Relaxed structures from a DFT study of interstitial Al at the Si core of the 90° Shockley partial in SiC (F-43m)

They can include metastable forms and reference structures, such as a clean host or a free molecule. Learned potentials proposed many of the starting structures, and made any amorphous part.

The defect in the dipole's cell (AlC288Si288, charge +3), relaxed in r2SCAN:
577
Lattice="15.0888 -15.1411 0.0158 16.9147 15.1411 -0.0209 0 0 12.3218" pbc="T T T"
C 15.704 -12.928 0.014
Si 17.442 -12.278 0.02
C 12.053 -10.419 0.015
C 17.392 -10.396 0.014
Si 13.83 -9.78 0.013
Si 19.137 -9.731 0.012
C 8.445 -7.89 0.023
C 13.823 -7.886 0.01
C 19.137 -7.868 0.009
Si 10.245 -7.26 0.013
Si 15.605 -7.254 0.009
Si 20.907 -7.257 0.008
C 10.281 -5.35 0.005
C 15.647 -5.365 0.005
C 20.931 -5.389 0.01
Si 22.703 -4.787 0.025
Si 6.598 -4.718 0.02
Si 12.097 -4.729 0.005
Si 17.434 -4.733 0.004
C 22.756 -2.905 0.026
C 27.846 -2.921 0.01
C 6.521 -2.817 0.018
Si 2.865 -2.207 0.017
Si 14.046 -2.204 -0.001
C 2.601 -0.315 0.032
Si 0.791 0.32 0.006
C 16.282 2.209 -0.004
C 27.266 2.153 0.009
C 5.869 2.256 0
C 11.072 2.339 -0.003
Si 18.088 2.841 -0.006
Si 29.037 2.826 -0.002
Si 12.835 2.899 0
C 18.156 4.731 0.002
C 23.551 4.677 0.032
C 12.869 4.76 0.007
Si 19.954 5.349 0.007
Si 25.352 5.321 0.01
Si 9.349 5.392 -0.008
Si 14.637 5.378 0.004
C 9.342 7.238 0
C 19.968 7.249 0.006
C 14.638 7.252 0.008
Si 11.109 7.853 0.022
Si 16.404 7.885 0.003
Si 21.756 7.876 0.012
C 11.083 9.711 0.049
C 16.364 9.771 -0.001
C 21.73 9.782 0.003
Si 12.83 10.354 0.008
Si 18.126 10.402 -0.003
C 18.028 12.293 -0.011
Si 14.469 12.904 -0.015
Si 6.025 0.363 0.052
Si 10.934 0.491 0.118
Si 23.546 2.75 0.068
Si 24.526 -2.326 0.173
C 25.059 -0.504 0.609
Si 8.834 0.49 1.161
C 26.591 -0.498 1.32
C 13.047 -12.939 1.55
C 20.029 -10.366 1.541
C 16.49 -7.883 1.549
C 21.781 -7.894 1.549
Si 18.257 -7.244 1.547
C 12.972 -5.36 1.549
C 18.293 -5.368 1.545
Si 20.069 -4.752 1.547
Si 9.374 -4.688 1.516
Si 14.778 -4.735 1.546
C 20.153 -2.872 1.54
C 9.419 -2.752 1.46
C 14.889 -2.842 1.543
Si 11.355 -2.167 1.521
Si 16.708 -2.205 1.537
C 22.175 -0.385 1.49
C 16.953 -0.32 1.517
Si 13.524 0.325 1.546
Si 18.776 0.309 1.495
Si 30.163 0.309 1.513
C 3.253 2.228 1.542
C 13.655 2.216 1.537
C 18.967 2.197 1.527
C 8.458 2.3 1.494
Si 20.802 2.801 1.534
Si 4.963 2.916 1.521
Si 15.44 2.851 1.538
Si 10.214 2.953 1.524
C 15.499 4.735 1.543
C 20.85 4.706 1.545
C 26.245 4.661 1.544
C 10.223 4.792 1.542
Si 6.694 5.397 1.518
Si 11.999 5.385 1.544
Si 17.283 5.366 1.542
C 17.293 7.256 1.543
Si 13.753 7.873 1.549
Si 19.073 7.884 1.544
C 19.04 9.782 1.54
Si 15.463 10.392 1.539
Si 20.817 10.417 1.54
C 15.37 12.276 1.527
Si 17.103 12.925 1.527
C 16.879 14.817 1.52
Si 14.801 -12.295 1.553
C 14.734 -10.407 1.553
Si 11.13 -9.813 1.558
Si 16.495 -9.766 1.551
C 11.133 -7.895 1.556
Si 12.931 -7.262 1.552
Si 23.549 -7.291 1.553
Si 7.547 -7.246 1.565
C 23.544 -5.45 1.562
C 7.553 -5.305 1.554
Si 25.294 -4.838 1.627
C 3.819 -2.821 1.562
Si 21.928 -2.273 1.555
Si 26.966 -2.332 1.557
Si 5.595 -2.166 1.572
C 5.284 -0.272 1.606
C 11.768 -0.303 1.569
Si 3.434 0.341 1.562
Si 26.267 2.721 1.556
Si 22.657 5.321 1.571
C 11.991 7.241 1.559
C 22.67 7.247 1.554
C 13.715 9.746 1.551
C 25.265 -2.999 1.717
C 24.386 2.103 1.659
Si 23.923 0.229 1.872
C 9.13 -0.302 2.873
Si 8.609 -2.147 3.024
C 29.277 -0.34 3.015
Si 21.347 0.266 3.021
Si 27.398 0.261 2.967
Si 7.565 2.932 3.009
C 15.703 -12.928 3.092
Si 17.439 -12.279 3.092
C 12.05 -10.427 3.095
C 17.388 -10.4 3.09
Si 13.829 -9.784 3.092
Si 19.133 -9.746 3.082
C 8.445 -7.888 3.102
C 13.824 -7.89 3.091
C 19.13 -7.884 3.086
Si 15.606 -7.255 3.089
Si 20.892 -7.267 3.082
Si 10.24 -7.244 3.091
C 15.648 -5.367 3.087
C 20.905 -5.418 3.087
C 10.263 -5.308 3.08
Si 22.672 -4.845 3.094
Si 6.654 -4.657 3.098
Si 12.09 -4.718 3.086
Si 17.434 -4.733 3.085
C 22.679 -3.022 3.091
C 27.849 -2.907 3.105
C 12.179 -2.816 3.086
C 17.539 -2.848 3.081
C 6.649 -2.666 3.095
Si 2.856 -2.208 3.091
Si 14.046 -2.198 3.083
Si 19.332 -2.224 3.078
C 2.6 -0.312 3.087
C 14.335 -0.313 3.086
C 19.551 -0.337 3.057
Si 0.798 0.322 3.072
Si 10.91 0.342 3.07
Si 16.135 0.323 3.073
C 11.027 2.236 3.057
C 16.297 2.211 3.074
C 21.662 2.154 3.098
C 27.242 2.159 3.069
C 5.818 2.349 3.084
Si 18.1 2.841 3.072
Si 29.026 2.815 3.065
Si 12.82 2.861 3.07
C 12.852 4.735 3.084
C 18.165 4.734 3.079
C 23.548 4.678 3.133
C 7.592 4.77 3.071
Si 25.353 5.319 3.091
Si 9.351 5.409 3.07
Si 14.632 5.367 3.082
Si 19.964 5.354 3.085
C 9.339 7.249 3.085
C 14.632 7.244 3.087
C 19.981 7.262 3.083
Si 11.113 7.851 3.102
Si 16.402 7.881 3.083
Si 21.774 7.896 3.089
C 11.092 9.697 3.132
C 16.361 9.767 3.08
C 21.765 9.827 3.081
Si 12.829 10.358 3.097
Si 18.123 10.4 3.077
C 18.023 12.291 3.069
Si 14.464 12.914 3.059
Si 5.907 0.496 3.169
Si 23.536 2.752 3.189
Si 24.36 -2.349 3.27
C 23.847 -0.517 3.734
Si 7.992 0.407 4.061
C 22.309 -0.505 4.407
C 13.034 -12.942 4.627
Si 14.795 -12.3 4.631
C 14.731 -10.411 4.634
C 20.02 -10.354 4.633
Si 11.148 -9.787 4.635
Si 16.493 -9.769 4.631
C 11.142 -7.877 4.63
C 16.488 -7.887 4.63
C 21.778 -7.877 4.623
Si 12.936 -7.254 4.63
Si 23.549 -7.278 4.639
Si 7.548 -7.243 4.642
Si 18.254 -7.248 4.626
C 12.975 -5.354 4.625
C 18.289 -5.375 4.626
C 23.546 -5.431 4.648
C 7.556 -5.3 4.639
Si 20.062 -4.765 4.625
Si 9.374 -4.68 4.633
Si 14.78 -4.733 4.626
C 20.139 -2.895 4.622
C 3.808 -2.833 4.628
C 14.89 -2.841 4.624
C 9.421 -2.726 4.63
Si 21.911 -2.33 4.613
Si 26.961 -2.274 4.635
Si 5.571 -2.167 4.626
Si 11.334 -2.172 4.638
Si 16.708 -2.204 4.622
C 26.735 -0.384 4.552
C 11.685 -0.29 4.621
C 16.944 -0.319 4.621
Si 3.37 0.339 4.637
Si 13.512 0.336 4.613
Si 18.752 0.314 4.604
Si 30.144 0.307 4.575
C 3.233 2.231 4.621
C 8.475 2.232 4.649
C 13.654 2.223 4.616
C 18.954 2.204 4.618
Si 20.782 2.817 4.623
Si 26.338 2.802 4.641
Si 4.932 2.935 4.61
Si 15.448 2.852 4.614
Si 10.273 2.954 4.573
C 15.502 4.737 4.622
C 20.844 4.719 4.63
C 26.28 4.707 4.627
C 10.219 4.781 4.61
Si 6.681 5.421 4.59
Si 12.007 5.386 4.625
Si 17.287 5.366 4.62
C 11.99 7.239 4.64
C 17.295 7.256 4.622
C 22.668 7.258 4.635
Si 13.756 7.872 4.629
Si 19.075 7.883 4.623
C 13.719 9.741 4.63
C 19.04 9.779 4.617
Si 15.465 10.395 4.619
Si 20.815 10.412 4.618
C 15.371 12.284 4.606
Si 17.107 12.928 4.606
C 16.887 14.822 4.591
Si 25.304 -4.826 4.686
C 25.28 -2.978 4.743
C 5.122 -0.288 4.653
C 24.559 2.138 4.744
Si 22.651 5.335 4.653
Si 24.989 0.255 4.957
C 7.786 -0.262 5.932
Si 8.351 -2.168 6.111
C 19.639 -0.341 6.104
C 29.36 -0.343 6.131
Si 21.52 0.257 6.05
Si 27.564 0.26 6.086
Si 5.963 0.395 6.102
Si 9.003 1.105 6.12
C 21.694 2.155 6.14
C 5.825 2.276 6.142
Si 7.475 3.028 6.127
C 7.572 4.822 6.133
Si 14.47 12.905 6.147
C 15.701 -12.927 6.175
Si 17.434 -12.274 6.173
C 12.054 -10.418 6.177
C 17.39 -10.394 6.173
Si 13.831 -9.78 6.175
Si 19.132 -9.728 6.167
C 8.446 -7.885 6.183
C 13.824 -7.885 6.172
C 19.136 -7.866 6.168
Si 10.244 -7.251 6.171
Si 15.606 -7.254 6.171
Si 20.903 -7.247 6.166
C 15.647 -5.364 6.168
C 20.93 -5.383 6.17
C 10.275 -5.331 6.161
Si 22.703 -4.785 6.186
Si 6.608 -4.706 6.176
Si 12.096 -4.724 6.166
Si 17.435 -4.733 6.166
C 22.756 -2.904 6.187
C 27.847 -2.92 6.172
C 6.543 -2.791 6.169
C 12.198 -2.825 6.163
C 17.542 -2.846 6.162
Si 2.874 -2.202 6.177
Si 14.045 -2.203 6.164
Si 19.343 -2.222 6.155
C 2.62 -0.307 6.2
C 14.295 -0.313 6.165
Si 0.793 0.324 6.171
Si 16.108 0.324 6.155
Si 11.098 0.488 6.173
C 16.284 2.212 6.16
C 27.267 2.154 6.171
C 11.112 2.371 6.152
Si 18.091 2.843 6.157
Si 23.547 2.752 6.229
Si 29.038 2.827 6.159
Si 12.877 2.926 6.16
C 18.159 4.734 6.164
C 23.552 4.679 6.193
C 12.881 4.778 6.166
Si 25.353 5.323 6.17
Si 9.354 5.401 6.153
Si 14.65 5.389 6.164
Si 19.957 5.353 6.169
C 9.342 7.24 6.162
C 14.643 7.26 6.169
C 19.972 7.254 6.167
Si 11.11 7.857 6.183
Si 16.409 7.89 6.163
Si 21.761 7.882 6.172
C 11.084 9.712 6.211
C 16.368 9.776 6.16
C 21.739 9.795 6.162
Si 12.83 10.355 6.169
Si 18.131 10.407 6.157
C 18.036 12.3 6.151
Si 24.526 -2.325 6.334
C 25.058 -0.504 6.77
C 26.591 -0.497 7.481
C 9.409 -2.736 7.634
C 8.432 2.238 7.57
C 13.05 -12.938 7.712
Si 14.803 -12.293 7.717
C 14.736 -10.407 7.715
C 20.024 -10.356 7.699
Si 11.13 -9.81 7.718
Si 16.497 -9.766 7.714
C 11.132 -7.891 7.714
C 16.491 -7.884 7.711
C 21.777 -7.879 7.706
Si 12.93 -7.259 7.713
Si 23.55 -7.288 7.716
Si 7.547 -7.244 7.726
Si 18.258 -7.245 7.71
C 12.968 -5.354 7.712
C 18.294 -5.369 7.707
C 23.545 -5.448 7.722
C 7.552 -5.301 7.715
Si 20.069 -4.752 7.71
Si 9.37 -4.683 7.682
Si 14.776 -4.733 7.709
C 20.153 -2.872 7.702
C 3.839 -2.8 7.722
C 14.883 -2.839 7.708
Si 21.929 -2.273 7.717
Si 26.966 -2.332 7.719
Si 5.628 -2.178 7.737
Si 11.326 -2.168 7.682
Si 16.704 -2.206 7.701
C 22.175 -0.385 7.652
C 11.686 -0.291 7.721
C 16.941 -0.32 7.687
Si 13.495 0.333 7.715
Si 18.77 0.309 7.66
Si 30.166 0.31 7.677
Si 3.444 0.368 7.726
C 3.245 2.237 7.701
C 13.648 2.221 7.704
C 18.965 2.197 7.691
Si 26.268 2.722 7.717
Si 20.801 2.801 7.697
Si 4.94 2.933 7.695
Si 10.241 2.946 7.716
Si 15.441 2.852 7.703
C 15.5 4.737 7.705
C 20.85 4.707 7.707
C 26.245 4.662 7.704
C 10.213 4.778 7.699
Si 22.657 5.322 7.732
Si 6.682 5.424 7.688
Si 12.002 5.383 7.707
Si 17.285 5.369 7.704
C 11.988 7.238 7.719
C 22.67 7.25 7.715
C 17.296 7.26 7.704
Si 13.754 7.873 7.71
Si 19.077 7.889 7.705
C 13.716 9.746 7.712
C 19.048 9.792 7.701
Si 15.465 10.393 7.701
Si 20.827 10.425 7.702
C 15.373 12.278 7.688
Si 17.108 12.927 7.689
C 16.888 14.82 7.685
Si 25.295 -4.838 7.789
C 5.421 -0.247 7.768
C 24.386 2.104 7.82
C 25.265 -2.998 7.879
Si 23.923 0.229 8.033
Al 7.818 0.269 8.008
Si 27.398 0.261 9.127
C 19.131 -7.885 9.249
Si 20.893 -7.267 9.25
C 15.648 -5.368 9.247
C 20.906 -5.418 9.25
C 10.259 -5.311 9.242
Si 12.083 -4.712 9.249
Si 17.434 -4.735 9.246
C 17.539 -2.85 9.241
Si 14.027 -2.199 9.248
Si 19.332 -2.226 9.24
C 9.108 -0.364 9.25
C 19.551 -0.339 9.217
C 29.277 -0.34 9.175
Si 0.812 0.325 9.234
Si 10.832 0.336 9.248
Si 16.108 0.322 9.24
Si 21.346 0.265 9.181
C 11.003 2.225 9.233
C 16.287 2.209 9.239
C 27.243 2.159 9.229
C 5.805 2.372 9.241
Si 18.095 2.839 9.235
Si 29.027 2.816 9.226
Si 12.8 2.855 9.243
Si 7.561 2.952 9.22
C 12.845 4.73 9.246
C 18.162 4.733 9.241
C 7.586 4.786 9.202
Si 9.35 5.403 9.242
Si 14.627 5.363 9.245
Si 19.961 5.353 9.246
C 9.34 7.245 9.245
C 14.631 7.242 9.248
C 19.98 7.262 9.245
Si 16.401 7.881 9.244
C 16.363 9.769 9.24
C 21.765 9.826 9.243
Si 18.126 10.403 9.239
C 18.032 12.297 9.229
Si 14.464 12.913 9.22
C 15.71 -12.927 9.256
Si 17.444 -12.276 9.267
C 12.05 -10.426 9.254
C 17.392 -10.4 9.255
Si 13.829 -9.784 9.254
Si 19.136 -9.746 9.254
C 8.444 -7.89 9.263
C 13.824 -7.889 9.251
Si 15.606 -7.256 9.25
Si 10.238 -7.245 9.251
Si 22.673 -4.845 9.256
Si 6.655 -4.666 9.266
C 22.679 -3.023 9.252
C 27.85 -2.907 9.266
C 12.159 -2.804 9.251
C 6.654 -2.679 9.27
Si 2.869 -2.204 9.257
Si 8.622 -2.175 9.251
C 2.639 -0.305 9.25
C 14.28 -0.312 9.259
C 21.662 2.153 9.259
Si 23.535 2.752 9.35
C 23.548 4.677 9.293
Si 25.353 5.319 9.252
Si 11.112 7.848 9.267
Si 21.773 7.894 9.251
C 11.092 9.695 9.293
Si 12.829 10.357 9.258
Si 24.36 -2.35 9.431
Si 5.914 0.544 9.447
C 23.847 -0.518 9.895
C 22.309 -0.506 10.567
Si 8.157 0.481 10.554
C 26.734 -0.385 10.711
Si 30.145 0.306 10.733
C 8.433 2.303 10.733
C 16.889 14.821 10.745
C 13.035 -12.942 10.787
Si 14.797 -12.3 10.795
C 14.732 -10.411 10.795
C 20.027 -10.355 10.802
Si 11.148 -9.789 10.795
Si 16.495 -9.77 10.795
C 11.142 -7.88 10.79
C 16.488 -7.888 10.791
C 21.782 -7.888 10.786
Si 7.544 -7.25 10.805
Si 12.935 -7.254 10.789
Si 23.551 -7.282 10.803
Si 18.255 -7.25 10.79
C 12.973 -5.355 10.784
C 18.289 -5.377 10.788
C 23.547 -5.434 10.808
C 7.551 -5.315 10.805
Si 20.063 -4.767 10.788
Si 25.304 -4.827 10.847
Si 9.372 -4.702 10.808
Si 14.778 -4.733 10.785
C 20.14 -2.897 10.783
C 3.809 -2.834 10.791
C 9.413 -2.785 10.827
C 14.887 -2.843 10.78
Si 21.911 -2.331 10.774
Si 26.96 -2.275 10.796
Si 5.576 -2.174 10.803
Si 11.306 -2.167 10.817
Si 16.704 -2.207 10.779
C 11.587 -0.274 10.838
C 16.938 -0.321 10.775
Si 3.395 0.339 10.823
Si 13.446 0.335 10.804
Si 18.748 0.313 10.761
C 3.25 2.231 10.792
C 13.636 2.217 10.782
C 18.952 2.201 10.778
Si 15.432 2.846 10.778
Si 20.781 2.815 10.784
Si 26.338 2.801 10.802
Si 4.956 2.935 10.81
Si 10.203 2.906 10.774
C 15.494 4.732 10.783
C 20.842 4.716 10.791
C 26.28 4.706 10.787
C 10.214 4.761 10.774
Si 22.649 5.331 10.814
Si 6.695 5.403 10.77
Si 11.991 5.372 10.791
Si 17.281 5.363 10.782
C 11.988 7.231 10.801
C 17.291 7.253 10.783
C 22.665 7.252 10.796
Si 13.752 7.866 10.79
Si 19.072 7.88 10.785
C 13.718 9.738 10.791
C 19.039 9.777 10.779
Si 15.464 10.393 10.78
Si 20.814 10.41 10.782
C 15.371 12.283 10.766
Si 17.108 12.927 10.766
C 25.28 -2.979 10.903
C 5.16 -0.293 10.873
C 24.558 2.137 10.905
Si 24.989 0.255 11.118
C 7.783 -0.305 12.192
Si 21.52 0.256 12.209
Si 27.564 0.26 12.245
C 12.204 -2.832 12.321
C 17.542 -2.846 12.32
Si 8.32 -2.179 12.284
Si 19.343 -2.222 12.314
C 14.303 -0.318 12.316
C 19.64 -0.341 12.26
C 29.36 -0.344 12.289
Si 16.106 0.321 12.308
C 21.694 2.154 12.3
Si 7.579 2.939 12.291
C 7.581 4.783 12.302
